Task: estimate the HSE06 ΔSCF on r2SCAN geometries result for Zn on Cd's site in zinc-blende CdTe [F-43m] (charge 0, atom: Cd with 4 Te at 2.84 to 2.85 Å, 4.6 Å from the defect) (remark: such values missed their lab check, which had only other elements).
Answer: Cd 3d binding energy shift with respect to the pristine bulk 0.01 eV